First-principles data

Q: What does optB86b-vdW on r²SCAN geometries give for substitutional Be on the Mo site in hexagonal MoP (space group P-6m2, hexagonal) (remark: not checked against measurements)?
A: The heat of solution of beryllium (references: bulk Be and bulk Mo) is 2.63 eV.

Q: What does PBE0-D3(BJ) on r²SCAN+rVV10 geometries give for one H2O molecule in amorphous-phase Na2Si2O5 (at one cell's lowest site, centred 2.28 Å from the nearest atom of the undisturbed glass, closest contact H to O 1.58 Å) (remark: not checked against measurements; a learned potential made the glass; bonds of the glass change; for the intact gas, which may also react with the glass)?
A: The E(host + dissolved gas) − E(host) − E(free gas) is -1.14 eV.

Task: estimate the r2SCAN meta-GGA result for substitutional Mn on the C site in cubic ZrC (space group Fm-3m, cubic) (remark: not checked against measurements).
Answer: solution energy of Mn relative to bulk Mn and diamond 5.76 eV

Q: What does RPBE on r²SCAN geometries give for substitutional Li on the Rh site in cubic RhAl (space group Pm-3m, cubic) (rich limits set by the pure elements or spontaneous vacancies, ignoring other compounds) (remark: not checked against measurements)?
A: The heat of solution of bulk lithium at the Rh-rich limit is 1.37 eV and the heat of solution of bulk lithium at the Al-rich limit is -0.21 eV.